Q: What does r2SCAN meta-GGA give for stannous pyrophosphate in Fdd2?
A: The ρ is 3.53 g cm⁻³, the ΔE vs. competing phases is 21 meV/atom and the atomization energy per atom is 5.06 eV/atom.
Experimentally, Sn2P2O7 (phase not stated) has a density of 4.009 g/cm³ (amorphous powder).

Task: estimate the DFT (PBE) result for Ba2SrAu2Pb in P-3m1.
Answer: ρ 7.86 g cm⁻³, ΔE vs. competing phases 58 meV/atom, atomization energy per atom 3.05 eV/atom and DOS at EF 0.35 per eV per atom

Q: What does r²SCAN+rVV10 give for CsSnI2Br in Pnma?
A: The magnetization M is 0.00 Bohr magnetons per atom.

Q: What does r²SCAN+D4 give for selenium oxybromide in P21?
A: The magnetization M is 0.00 Bohr magnetons per atom.

Q: What does r2SCAN meta-GGA give for La2NCl3 in P42/mcm?
A: The clamped-ion permittivity ε∞ computed with the r2SCAN functional is 4.28.

Task: estimate the r2SCAN meta-GGA result for RbCuI2 in I-4m2.
Answer: magnetization M 0.00 Bohr magnetons per atom

Q: What does r2SCAN meta-GGA give for CaCu2Sn2 in P4/nmm?
A: The ρ is 6.40 g cm⁻³, the ΔE vs. competing phases is 31 meV/atom, the atomization energy per atom is 3.59 eV/atom and the DOS at EF is 0.35 per eV per atom.

Task: estimate the HSE06 hybrid DFT result for CoPtF6 in R-3.
Answer: magnetization M 0.38 Bohr magnetons per atom

Q: What does HSE06 hybrid DFT give for BaHfF6 in R-3?
A: The theoretical smallest direct gap is 9.76 eV.

Q: What does r²SCAN+rVV10 give for nickel iodide in Fd-3m?
A: The average volume per atom is 28.9 Å3/atom.

Q: What does r²SCAN+rVV10 give for YCoSn in P-62m?
A: The ρ is 7.45 g cm⁻³, the atomization energy per atom is 4.73 eV/atom and the DOS at EF is 0.568 per eV per atom.

Q: What does r2SCAN meta-GGA give for Be5NiN3 in P-6m2?
A: The ρ is 3.41 g cm⁻³, the atomization energy per atom is 4.98 eV/atom and the DOS at EF is 0.14 per eV per atom.

Q: What does r2SCAN meta-GGA give for spinel Lu2MgSe4?
A: The magnetization M is 0.00 Bohr magnetons per atom.

Task: estimate the r2SCAN meta-GGA result for NbW2O3 in P4/mmm.
Answer: magnetization M 0.15 Bohr magnetons per atom

Q: What does PBEsol+DMFT at 600 K give for Ba2Mn3Sb2O2 in I4/mmm (double counting: following, kelvin: 600)?
A: The relative spectral weight of the magnetic ions at the poorer edge of that gap is 40 %.

Task: estimate the r²SCAN+rVV10 result for K2PdAs2 in Cmcm.
Answer: ρ 4.05 g cm⁻³, ΔE vs. competing phases -68 meV/atom and atomization energy per atom 3.09 eV/atom